1. Os4ZnAl6Ge(001) slab (space group #3): DFT (r2SCAN) surface energy γ 2.41 J/m^2
2. HgI2-type zinc(II) chloride(001) slab: DFT (r2SCAN) surface energy γ 0.03 J/m^2
3. NaSi2N3(010) slab (space group #44): r2SCAN+rVV10 surface energy γ 1.69 J/m^2
4. Pt5Cu (space group I4/mmm), (114) surface: DFT-PBEsol surface energy γ 1.96 J/m^2
5. Sc5Pd4Pt5ZnSn4(0001) slab (space group #156): DFT (r2SCAN) surface energy γ 1.28 J/m^2
6. CaHf31C16N16(110) slab (space group #8): DFT (r2SCAN) surface energy γ 1.64 J/m^2
7. Fe3Al8(201) slab (space group #15): DFT (r2SCAN) surface energy γ 1.54 J/m^2
8. AlNbO3(0001) slab (space group #189): DFT (r2SCAN) (remark: may be polar) surface energy γ 1.33 J/m^2
9. HfTi2Mo3C6(11-22) slab (space group #193): DFT (r2SCAN) surface energy γ 2.69 J/m^2
10. Pd5Ge3(001) slab (space group #15): DFT (r2SCAN) surface energy γ 1.11 J/m^2
11. Hf2Bi2N (space group R-3m), (0001) surface: vdW-DF-cx surface energy γ 0.22 J/m^2
12. Tb2Ni2O7(110) slab (space group #227), NSP calculation: DFT (r2SCAN) surface energy γ 1.94 J/m^2
13. HfTa2Fe2CuInSb2(021) slab (space group #44), NSP calculation: DFT (r2SCAN) (remark: may be polar) surface energy γ 2.04 J/m^2
14. ScGa3 (space group P63/mmc), (10-11) surface: DFT (r2SCAN) (remark: perhaps lowered by a distortion) surface energy γ 0.93 J/m^2
15. Fe2O3 (diiron trioxide) (space group #58), (210)-oriented surface: DFT (r2SCAN) (remark: may be polar) surface energy γ 1.06 J/m^2 [experiment: Fe2O3 (R-3c): mean surface energy 1.357 J/m²]
16. Ta3Pd6Hg2(001) slab (space group #71): r2SCAN+rVV10 surface energy γ 0.49 J/m^2
17. Sr9Lu3ScGa2O18(01-11) slab (space group #165): DFT (r2SCAN) surface energy γ 1.16 J/m^2
18. LaAuO2(01-12) slab (space group #166): DFT (r2SCAN) surface energy γ 0.57 J/m^2
19. Ti3Ta3Ru8Sn2 (space group Pm-3m), (110) surface: r2SCAN+rVV10 surface energy γ 2.15 J/m^2
20. ordered Ga0.25Al0.75N(11-1) slab (space group #8): r2SCAN+rVV10 surface energy γ 2.49 J/m^2
21. WNi9Zn2 (space group I4/mmm), (001) surface: DFT (r2SCAN) surface energy γ 2.00 J/m^2
22. InV2O5 (space group Cmcm), (110) surface: DFT (r2SCAN) surface energy γ 1.03 J/m^2
23. Sc2Hf2ZrN5(112) slab (space group #139): DFT (r2SCAN) surface energy γ 1.89 J/m^2
24. AlW2O6(110) slab (space group #136): DFT (r2SCAN) surface energy γ 1.44 J/m^2
25. CdIn2GeN4(110) slab (space group #31): DFT (r2SCAN) surface energy γ 1.40 J/m^2
26. ZrPt6Sn (space group Fm-3m), (311) surface: DFT (r2SCAN) surface energy γ 1.94 J/m^2
27. CaCu2O4 (space group I41/a), (211) surface: DFT (r2SCAN) (remark: may be polar) surface energy γ 1.40 J/m^2
28. Li11AuMo6O24(01-1) slab (space group #1): DFT (r2SCAN) surface energy γ 0.38 J/m^2
29. Tl2Si4O9(0001) slab (space group #176): DFT (r2SCAN) surface energy γ 0.98 J/m^2
30. Na5WSbSe8 (space group I-4m2), (100) surface: r2SCAN+rVV10 surface energy γ 0.36 J/m^2
31. Ta4Rh3(21-31) slab (space group #191): DFT (r2SCAN) surface energy γ 2.60 J/m^2
32. CdBeSiS4(001) slab (space group #82): r2SCAN+rVV10 surface energy γ 0.61 J/m^2